DFT results

Crystal; Case; Functional; Remark; Result
EtOH adsorbed on hydroxylated MgO(111), with 13.1 bridging OH per nm²; undissociated, 1.09 molecules/nm²; r2SCAN+rVV10; not checked against measurements; E_ad (negative values indicate attraction to the surface) -0.65 eV
the reaction cyclo[CH(SiH3)CHCHCHCH]* → (Cp)* + SiH3* on Si-terminated Mo5Si3(110); -; optB88-vdW//rev-vdW-DF2; "the same calculation in rev-vdW-DF2 missed its lab check; it probably has a faster way to split"; "barrier height from the adsorbed reactant to the transition state 1.17 eV; saddle-point energy with respect to the gaseous reactant -0.47 eV"
transition state for conversion of Ni(CH2CHCH2)2 and HI into Ni(CH2CHCH2)I and CH3CHCH2 by homogeneous vapor-phase protonolysis; on the S = 0 spin surface; ωB97X-D3(BJ); -; "distance between the Ni and C atoms of the bond being broken 1.98 Å; Mayer bond index of the breaking Ni···C bond 1.67; distance between the H and I atoms of the bond being broken 1.85 Å; Mayer bond index of the breaking H···I bond 0.49; forming Ni–I bond length 2.66 Å; forming-bond Ni-I Mayer BO 0.52"
clean β-Ga2O3 (010) surface; ordered monolayer of the amine C12H27N (R-NH2 → RNH2*, R = dodecyl), Γ = 2.91 molecules nm⁻², 2/cell; r2SCAN+rVV10 on rev-vdW-DF2 geometries; "not checked against measurements; the uncoated surface has a lower, rebuilt form; includes a rearrangement of the surface"; SAM formation energy per molecule vs the unfunctionalized surface and gas-phase precursor (negative if exothermic) -2.73 eV